Compound	Space group	Case	Method	Remark	Result
Mo(110), with half a layer of O in threefold hollows (2×1)	-	Mo(CO)6 adsorbed, 1.12 nm² cell	r2SCAN+rVV10	not checked against measurements	molecular ΔE_ads (negative for binding) -0.89 eV
amorphous InGaZnO4 of low density (5.53 g/cm³)	-	O atom (bonded to 1 In, 1 Ga and 1 Zn; to 2 In, 1 Ga and 1 Zn without the defect; 2.94 Å from the defect) at an O vacancy holding two H (charge +2; as one H on metal and a hydroxyl; the missing O was bonded to 1 In and 2 Ga; nearest metals Ga at 1.7 Å, In at 2.2 Å, Ga at 2.5 Å, Zn at 3.0 Å and Ga at 3.5 Å)	LAK on r2SCAN geometries	such values missed their lab check; a learned potential made the glass	nuclear quadrupole coupling constant C_Q of ¹⁷O 3.79 MHz
SiH₃OC(CH₃)(CHC(CH₃)(O))* on Pt(111)	-	-	rev-vdW-DF2	a lower, chelated state may have been missed	change in zero-point vibrational energy (ZPVE) upon adsorption -0.07 eV; net QTAIM charge on the adsorbate 0.24 e; ΔΦ (after minus before adsorption) at one adsorbate per 1.29 nm² -1.51 eV; upper end of the adsorbate's harmonic vibrational spectrum 3057 1/cm
surface reaction CNH₂(ads) → NH₂(ads) + C(ads) on Si-terminated C49-TiSi₂(021) (indexed with a < c < b)	-	-	rev-vdW-DF2	this method missed its lab check	activation energy from the adsorbed reactant 0.47 eV
gas-phase ion-pair formation e⁻ + C6H5F → C6H4F⁺ (SMILES Fc1[c]cccc1) + H⁻ + e⁻	-	parent molecule: fluorobenzene	ωB97M-V//ωB97X-D3(BJ)	not checked against measurements	reaction threshold energy from thermochemistry at 0 K 13.04 eV
gaseous AlH(AsH3)	-	name: (arsine)hydridoaluminium	binary-encounter-Bethe (BEB) theory on Hartree-Fock orbitals with an ωB97M-V threshold	not checked against measurements	peak value of the total electron ionisation cross-section Q_ion 10.2 Å²; electron energy at the ionization cross section maximum 49 eV
AlN(101̄0) fully covered with Al–NH₂ and N–H groups (one adsorbate per top-layer Al or N)	-	band of the Hf-Cl stretch of Cl bonded to Hf (one mode per cell) at the reacting site after the step N-H* + HfCl4 → N-HfCl3* + HCl, computational cell 0.9 nm² in area	PBEsol	the product may have lower forms; less sure, as it couples to atoms that were held	ν̃_harm 360 1/cm
amorphous Si₃N₄, surface groups: 4.3 NH₂/nm² + 4.3 NH/nm²	-	reaction [C3H4F3S]* + MoO2Cl2 → Cl* + [C3H4F3S]MoO2Cl at a full inhibitor layer of CF3C2H4SH (bound by CF3C2H4SH + NH2* → C3H4SF3* + NH3; 3.4 per nm²), less one molecule per cell,, 1.16 nm² of surface per supercell	r2SCAN+rVV10	not checked against measurements; its edge-sharing tetrahedra may be unusually reactive; one patch of a glass that a learned potential made; the by-product is still bonded; the reference layer relaxed to a lower form; the slab has a lower form	energy of the byproduct-bound intermediate relative to the separated reactants 0.55 eV
nonpolar layered hexagonal Al₀.₇₅Sc₀.₂₅N with its layers held flat and zinc substituting for 2.08% of the cations and oxygen for 2.08% of the anions	-	stress-free, Al₃₅Sc₁₂ZnN₄₇O SQS supercell, one configuration	LDA	the same calculation in HSE06 missed its lab check	theoretical energy band gap (counting any defect levels) 1.76 eV
gas-phase EI fragmentation BiCl₃ + e⁻ → [BiCl₂]⁺ + Cl + 2e⁻	-	-	r2SCAN-D4//ωB97X-D3(BJ)	not checked against measurements	reaction threshold energy from thermochemistry at 0 K 11.48 eV
an interstitial O2 molecule in amorphous In-Ga-Zn oxide (In:Ga:Zn = 4:2:3)	-	at a site beside a void where it rests at charge 0 as a triplet O2 molecule, with O bonded to no metal, and O bonded to no metal	HISS	a learned potential made the glass; not checked against measurements, and a related check on crystals missed; one site in one model	charge-state transition level (0/−2) under the CBM 1.28 eV; charge-state transition level (0/−1) under the CBM 1.64 eV; charge-state transition level (−1/−2) under the CBM 0.91 eV
amorphous SiO2 with 4.1 OH per nm²	-	tricarbonyl(trimethylenemethane)ruthenium adsorbed on a full inhibitor layer of (tert-butyl)(dimethylamino)dimethylsilane (bound by SiMe2(tBu)(NMe2) + H* → SiC6H15* + C2H7N; 2.1 per nm²), 1.45 nm² cell	ωB97M-V//r2SCAN+rVV10	not checked against measurements; one patch of a glass that a learned potential made; the slab has a lower form	molecular ΔE_ads (negative for binding) -0.74 eV
O-site N dopant in amorphous InGaZnO (In/Ga/Zn = 1/2/1)	-	mean over 4 sites with 1 In + 2 Ga + 1 Zn around the defect's anion, Fermi level at the conduction band minimum, against ½N2 and ½O2	HSE06	a learned potential made the glass; not checked against measurements, and a related check on crystals missed	defect formation energy E^f[X^q] for q = -1 3.48 eV
gas-phase reaction WCl4(NMe2)2 → WCl4(NMe2) + NMe2	-	-	PBE0-D3(BJ)	-	W-N bond length to the leaving ligand in the reactant 1.970 angstrom; total Wiberg-Mayer bond order to the dissociating ligand 1.12; relaxed force constant of the bond that breaks 375 N/m; sum of Bader atomic charges over the leaving ligand in the reactant -0.20 e; electronic bond dissociation energy without fragment relaxation 282 kJ mol⁻¹
the reaction Ru(EtCp)(dmpd)* → Ru(cyclo[C(CHCH3)CHCHCHCH])(dmpd)* + H* on Ru(10-11)	-	dmpd: 2,4-dimethylpentadienyl	optB88-vdW//rev-vdW-DF2	this method puts whole depositions too far uphill; close to its periodic image, so may depend on the cell's size	reaction energy at infinite separation of the adsorbed species -2.86 eV
O vacancy near the interface of amorphous SiO₂ on one-layer MoS₂	-	site in the amorphous SiO₂ film, 2.7 Å off interface 1, CN = 2 (Si)	r2SCAN+rVV10	one site in one model; one charge is only metastable; the same calculation in HSE06 missed its lab check	+1/0 transition energy above the valence-band top of single-layer MoS₂ -0.43 eV
ligand redistribution PtCl₂(CO)₂(g) + Si₂H₆(g) → PtHCl(CO)₂(g) + SiH₃SiH₂Cl(g)	-	-	ωB97X-D3(BJ)	-	entropy change of the reaction at 298 K and 1 bar 29.3 J/(mol K); ZPE contribution to the enthalpy of reaction 2.6 kJ mol⁻¹
LaPt5	P6/mmm	r2SCAN structure	LAK + Boltzmann transport with a constant relaxation time	the same calculation in r2SCAN missed its lab check on Hall coefficients for a constant mean free path; so anisotropic that a polycrystal's value can lie far from the mean	low-field Hall coefficient R_0 for H ∥ a at T = 295 K 0.334 ×10⁻¹⁰ m³/C; low-field ordinary R_H (295 K, H ∥ c) 3.32 ×10⁻¹⁰ m³/C; orientation-averaged normal Hall coefficient at 295 K (low field, negative for n-type conduction) 1.33 ×10⁻¹⁰ m³/C
NCCHO adsorbed on Cu(111)	-	-	detailed balance with unit sticking on rev-vdW-DF2	this method missed its lab check on binding energies	common logarithm of the desorption rate coefficient k_des in s⁻¹ at 200 °C 9.8; common logarithm of the desorption rate coefficient k_des in s⁻¹ at 300 °C 11.0; common logarithm of the desorption rate coefficient k_des in s⁻¹ at 400 °C 11.8
clean Cu₂O(111) surface	-	ordered monolayer of the carboxylic acid C19H38O2 (R-COOH → RCOO* + H*, R = octadecyl, H* on a surface anion)	BEEF-vdW on rev-vdW-DF2 geometries	this kind of calculation missed its lab check; a non-stoichiometric surface may be more stable; at one density or more, not every molecule is bonded to the surface; at one density or more, protons moved, so the layer isn't quite the equation's product; at one density or more, includes a rearrangement of the surface	grafting density that minimizes the energy per molecule (candidates 3.23 and 4.84) 3.23 molecules/nm²
HCl-covered Si(111):H (one H atop each top-layer Si atom, 5.2 adsorbed HCl per nm²)	-	periodic surface cell, 1.15 nm² in area	HSE06//r2SCAN+rVV10	a rebuilt layer, which a real surface needn't reach; r2SCAN+rVV10 missed its lab check on level shifts	vacuum potential energy step change from the unmodified surface, relative to the deep-slab potential 0.68 eV
aqueous cleavage of the Si-H bond of Si(AsH2)(SiH3)(OH)-H (a cluster model of silicon with arsenic) by water	-	associative reaction in pure water with 3 more waters included explicitly	PBE0-D3(BJ)/SMD//B3LYP-D4	this method missed its lab check	Gibbs free energy of the reactant complex relative to the separated reactants at 25 °C 9.1 kJ mol⁻¹; ΔG‡(TS1) relative to separated reactants (Si–O formation + 2 H transfers, 25 °C) 88.7 kJ mol⁻¹; relative Gibbs energy of the intermediate adduct (25 °C, separated reactants taken as zero) 88.7 kJ mol⁻¹; Gibbs free energy of TS2 (Si–H bond cleavage with H transfer) relative to the separated reactants at 25 °C 87.3 kJ mol⁻¹; Gibbs free energy of the product complex relative to the separated reactants at 25 °C -62.9 kJ mol⁻¹
gaseous W(CO)(PH3)⁻	-	doublet, anion of: carbonyl(phosphine)tungsten	ωB97X-D3(BJ)	-	zero-point energy 0.955 eV; smallest harmonic wavenumber 121 1/cm; max. harmonic vib. freq. 2351 1/cm
interstitial Co impurity in hydrogenated silicon carbonitride dielectric (amorphous SiCN:H, [H] = 39 at.%)	-	+1 charge state, Fermi level at the middle of the gap, averaged over supercells using the most stable site in each	r2SCAN+rVV10 on r2SCAN geometries	not checked against measurements; the glass is a bond-switching model; the glass settled further in some cells	solution energy referenced to bulk Co 2.29 eV; insertion energy relative to an isolated Co atom -2.60 eV